According to r2SCAN0, GeTiO4 [Cmmm, orthorhombic] has a calculated band gap Eg of 3.92 eV. At the HSE06 level, HfTi3O8 [Cm, monoclinic] (+1.2% shear strain between [001] and [010]) shows a calculated band gap Eg of 4.47 eV. According to HSE06@PBE, RbNaH2O2 [Pm, monoclinic] (-3% uniaxial strain along [001], other dimensions held) has a calculated band gap Eg of 4.38 eV. At the PBE level, MnRuAs [P-62m, hexagonal] (-1% biaxial strain in the (0001) plane) shows a calculated band gap Eg of 0.00 eV. According to HSE06@PBE, ZnSiO3 [C2/m] has a calculated band gap Eg of 4.84 eV. At the B3LYP level, PbGeSSe [R3m] shows a calculated band gap Eg of 1.00 eV. According to GW (G₀W₀@PBE), Sc2GeSiO7 [Cm, monoclinic] has a calculated band gap Eg of 7.08 eV. According to LDA, CoZnO2 [R-3m, rhombohedral] (started as C2/m) has a calculated band gap Eg of 0.00 eV. At the PBE level, cubic ZrO2 [Fm-3m] shows a calculated band gap Eg of 3.32 eV. Experiment gives it a band gap of 5.8 eV (cubic fluorite, indirect). At the PBEsol level, Ga2PAs [P3m1] shows a calculated band gap Eg of 0.83 eV. Experimentally, GaP0.5As0.5 (alloy, F-43m) has a band gap of 2.05 eV. According to HSE06@PBE, Ga2B2N3As [Pmm2] has a calculated band gap Eg of 2.13 eV. According to PBE+D3(BJ), HfPtS2Se2 [P2/m, monoclinic] has a calculated band gap Eg of 0.46 eV. According to r²SCAN, HfSSe [P-6m2, hexagonal] (at 1 GPa) has a calculated band gap Eg of 0.00 eV. According to PBE+D3(BJ), Zn2PCl [P3m1] (+1% biaxial strain in the (0001) plane) has a calculated band gap Eg of 0.00 eV. At the PBE level, B2NP [P3m1] shows a calculated band gap Eg of 0.47 eV. According to HSE06@PBE, rubidium auride [Pm-3m, cubic] has a calculated band gap Eg of 0.48 eV.